First-principles data

| compound | symmetry | case | theory | remark | largest local magnetic moment (spin contribution) [μB] |
|---|---|---|---|---|---|
| Fe2ZrO5 | Cmcm, no. 63 | - | r2SCAN meta-GGA | - | 3.966 |
| K2CuVSe4 | Fddd, no. 70 | (100)-oriented surface, 5.5 Å thick film | r2SCAN meta-GGA | - | 1.958 |
| cubic CsCdCl3 | Pm-3m | neutral Cd vacancy, 40-atom cell | DFT-LDA | - | 0.000 |
| GdPS | Pnma, no. 62 | - | r2SCAN meta-GGA | - | 7.019 |
| ZnVO3 | P-1, no. 2 | (001)-oriented surface, 19.9 Å thick film | r2SCAN+rVV10 | - | 0.803 |
| LiSr2RuO6 | I4/m, no. 87 | (100)-oriented surface, 5.4 Å thick film | r2SCAN meta-GGA | - | 0.942 |
| CdHg2SeTe2 | Cm, no. 8 | neutral native Cd interstitial, 36 atoms/cell | B3LYP | - | 0.000 |
| Ba2UNiO6 | Fm-3m, no. 225 | - | PBEsol+U | - | 1.435 |
| Ba2Ag2SeTeF2 | P4mm, no. 99 | neutral Ag on the Se site, 32 atoms/cell | DFT (PBEsol) | - | 0.067 |
| Ni2Ge3O8 | C2/m | - | TASK | - | 1.716 |
| RbNdS2 | R-3m, no. 166 | (11-20)-oriented surface, 4.1 Å thick film | MGGAC | - | 2.720 |
| ordered In0.75Al0.25N | Pmn2_1, no. 31 | neutral missing In atom (site 2 of 3), 32 atoms/cell | r2SCAN meta-GGA | doubtful | 0.661 |
| ordered Ba0.5Ca0.5RuO4 | R-3, no. 148 | - | r2SCAN meta-GGA | - | 0.920 |
| CsCaMnCl6 | C2, no. 5 | (100)-oriented surface, 10.4 Å thick film | r2SCAN meta-GGA | - | 3.771 |
| half-Heusler HoNiBi | - | (110)-oriented surface, 4.5 Å thick film | r2SCAN meta-GGA | - | 3.856 |
| RbCo3O6 | - | (010) surface slab, ~13 Å thick, indexed on the ordered crystal's axes, outermost Co replaced by Rh | HSE12 | - | 1.144 |